DFT results

We ran HISS on nitrogen substituting for oxygen in amorphous InGaZnO4 generated with a cooling rate of 3 K/ps (original O-site coordination: 1 Ga + 3 Zn at 1.85, 2.03, 2.07 and 2.09 Å, respectively) (remark: a learned potential made the glass; not checked against measurements, and a related check on crystals missed; one site in one model) and found that its transition level below conduction band (+1/-1) is 1.30 eV and its transition level above valence band (+1/-1) is 2.29 eV.